Computed values

1. Si₇C₇H₉ (space group No. 8), neutral Si-site vacancy: r²SCAN vacancy-induced change in total magnetic moment 0.00 μ_B
2. V2SiO4 (space group Pnma), neutral V vacancy: r²SCAN+U vacancy-induced change in total magnetic moment 2.83 μ_B
3. KNaB₂Te₂O₁₀ (space group No. 33), neutral O-site vacancy: r²SCAN vacancy-induced change in total magnetic moment 0.00 μ_B
4. NiSn(BO₃)₂ (space group No. 148), neutral O-site vacancy: r²SCAN vacancy-induced change in total magnetic moment 0.00 μ_B
5. Ca₂YAgAsBr₅ (space group No. 166), neutral Br-site vacancy: r²SCAN+rVV10 vacancy-induced change in total magnetic moment 1 μ_B
6. vanadium(II) phosphate (V₃(PO₄)₂) (space group No. 36), neutral vanadium-site vacancy: r²SCAN+U vacancy-induced change in total magnetic moment 2.82 μ_B
7. In₂Ti₄V₂N₅ (space group No. 164), neutral In-site vacancy: r²SCAN vacancy-induced change in total magnetic moment 0.11 μ_B
8. MgCo₃Al₈O₁₆ (space group No. 115), neutral O-site vacancy: r²SCAN+U vacancy-induced change in total magnetic moment 0.00 μ_B
9. orthorhombic praseodymium gallate, neutral O-site vacancy: r²SCAN (remark: 4f moments left out) vacancy-induced change in total magnetic moment 0.00 μ_B
10. La₈LuSc₇SbAsSe₁₂S₈Br₂ (space group No. 1), neutral Br-site vacancy: r²SCAN vacancy-induced change in total magnetic moment 1 μ_B
11. Li₇NbO₆ (space group No. 146), neutral O-site vacancy: r²SCAN vacancy-induced change in total magnetic moment 0.00 μ_B
12. SrLaCuTiO₆ (space group No. 13), neutral O-site vacancy: r²SCAN vacancy-induced change in total magnetic moment 0.00 μ_B
13. Ti₃B₈O₆N₈ (space group No. 4), neutral N-site vacancy: r²SCAN vacancy-induced change in total magnetic moment 1 μ_B
14. BaAgP (space group No. 194), neutral Ag-site vacancy: r²SCAN vacancy-induced change in total magnetic moment 0.00 μ_B
15. Tl₂LaCl₅ (space group No. 62), neutral Cl-site vacancy: r²SCAN+rVV10 vacancy-induced change in total magnetic moment 1 μ_B
16. GdAG garnet, neutral O-site vacancy: r²SCAN vacancy-induced change in total magnetic moment 0.00 μ_B
17. TaWN (space group P4/nmm), neutral N vacancy: r²SCAN vacancy-induced change in total magnetic moment 0.00 μ_B
18. In₃Al₅O₁₂ (space group No. 230), neutral O-site vacancy: HSE vacancy-induced change in total magnetic moment 0.00 μ_B
19. Ca₄As₂Se (space group No. 122), neutral Se-site vacancy: r²SCAN vacancy-induced change in total magnetic moment 0.00 μ_B
20. Sc₃CoPt₂ (space group No. 65), neutral Co-site vacancy: r²SCAN vacancy-induced change in total magnetic moment -2.44 μ_B
21. GaHf₆N₃ (space group No. 11), neutral N-site vacancy: r²SCAN vacancy-induced change in total magnetic moment 0.00 μ_B
22. ZnCoS₂ (space group No. 122), neutral S-site vacancy: r²SCAN vacancy-induced change in total magnetic moment 0.00 μ_B
23. Ag₃CdO₄ (space group No. 218), neutral O-site vacancy: r²SCAN vacancy-induced change in total magnetic moment 0.00 μ_B
24. Cu3VSe4 (space group Pmn21), neutral Cu vacancy: r²SCAN vacancy-induced change in total magnetic moment 0.00 μ_B